{"formula": "Ti3Mo", "sg": "Imma, no. 74", "xc": "EAM (force field)", "remark": "doubtful: it relaxed to a cell whose proportions differ from the given one's by over 8%", "V/N [Å³/atom]": 17}